Calculated properties

Ta4NbGeB2 (I4/mcm) by r2SCAN => formation energy from the elements -0.66 eV atom⁻¹
Ba8SrPd4 (C2/m) by r2SCAN => magnetic moment 0.04 μ_B/atom
MgZn2Te3 (Cc) by r2SCAN+rVV10 => elastic stiffness constant C46 -6.9 GPa
Mn5SnO8 (P1) by r2SCAN+U => electron band mass 0.80 m0
Na2MnUN4 (P2/m) by r2SCAN shifted to the HSE06 gap => RI (λ = 589 nm, ⊥ ab plane) 2.55, refractive index along the a axis at 589 nm 3.81, index of refraction along b at a wavelength of 589 nm 4.23
Ce2CoIn8 (P4/mmm) by r2SCAN => average QTAIM charge of Ce 1.20 e, average QTAIM charge of Co -0.43 e, average QTAIM charge of In -0.25 e
Fr2LiBiI6 (Fm-3m) by r2SCAN shifted to the HSE06 gap + SOC => coefficient of direct absorption for 589 nm light 0.90 per μm, ideal solar cell efficiency η (thickness L = 0.5 μm, direct absorption) 19.4 %
Hf4AlSi (I422) by r2SCAN => atomic volume 19.4 Å3/atom
Y2RhZn3 (Cm) by r2SCAN => elastic stiffness constant C44 30.7 GPa, elastic stiffness constant C55 33.4 GPa, elastic stiffness constant C66 22.6 GPa, elastic stiffness constant C15 -2.5 GPa, elastic stiffness constant C25 12.1 GPa, elastic stiffness constant C35 -1.4 GPa
FeGe2 (Fm-3m) by r2SCAN => magnetic moment 0.00 μ_B/atom
Pd2Pt6Zn (P42/mnm) by r2SCAN => interband ε2 at 3 eV 11, interband ε2 at 5 eV 4.8
CaRhPtGa2 (P4/nmm) by r2SCAN => width of the energy range where the principal components of Re ε differ in sign 0.00 eV, average imaginary part of the interband relative permittivity (800–2500 nm) 35